Simulation summary

Compound, Symmetry, Case, Functional, Remark, Result
Cr3Si-type Nb3Rh, -, "Au replacing Rh, 25% Au", PBEsol+DMFT, -, largest lasting magnetic moment of any d shell in the paramagnetic regime 0.091 Bohr magnetons; instantaneous d-shell moment (maximum over sites) 1.739 Bohr magnetons
Rh8Co, I4/mmm, "(110) face, 11.3 Å film", PBEsol+DMFT, not the ground state, largest lasting magnetic moment of any d shell in the paramagnetic regime 1.011 Bohr magnetons; instantaneous d-shell moment (maximum over sites) 1.760 Bohr magnetons; mass enhancement m*/m 1.513
CoNi2, -, "(001)-oriented film, about 12 Å thick ({111} on the underlying cubic axes)", PBEsol+DMFT, -, largest lasting magnetic moment of any d shell in the paramagnetic regime 1.449 Bohr magnetons; instantaneous d-shell moment (maximum over sites) 1.816 Bohr magnetons; mass enhancement m*/m 2.917
NbMnAs, P-62m, "(10-10) surface, 5.6 Å film", PBEsol+DMFT, not the ground state, largest lasting magnetic moment of any d shell in the paramagnetic regime 3.122 Bohr magnetons; instantaneous d-shell moment (maximum over sites) 3.363 Bohr magnetons
Ti4TaV3C4, R3m, "Mg replacing Ti (site 2 of 2), 1 in 8", PBEsol+DMFT, -, largest lasting magnetic moment of any d shell in the paramagnetic regime 0.211 Bohr magnetons; instantaneous d-shell moment (maximum over sites) 1.806 Bohr magnetons
Mn2Fe3Pd3Ni2, P4mm, "(110) surface, 3.8 Å film", PBEsol+DMFT, not the ground state, largest lasting magnetic moment of any d shell in the paramagnetic regime 4.123 Bohr magnetons; instantaneous d-shell moment (maximum over sites) 4.183 Bohr magnetons
InNbO4, P2/c, "Fe replacing In, 1 in 4", PBEsol+DMFT, -, largest lasting magnetic moment of any d shell in the paramagnetic regime 4.721 Bohr magnetons; instantaneous d-shell moment (maximum over sites) 4.748 Bohr magnetons
FeNi5, P4/mmm, -, PBEsol+DMFT, -, largest lasting magnetic moment of any d shell in the paramagnetic regime 2.324 Bohr magnetons; instantaneous d-shell moment (maximum over sites) 2.664 Bohr magnetons
La6NiSn2, Fm-3m, -, PBEsol+DMFT, -, largest lasting magnetic moment of any d shell in the paramagnetic regime 0.071 Bohr magnetons; instantaneous d-shell moment (maximum over sites) 1.044 Bohr magnetons; mass enhancement m*/m 1.025
NiCo2S4, Fd-3m, -, PBEsol+DMFT, -, largest lasting magnetic moment of any d shell in the paramagnetic regime 0.125 Bohr magnetons; instantaneous d-shell moment (maximum over sites) 1.347 Bohr magnetons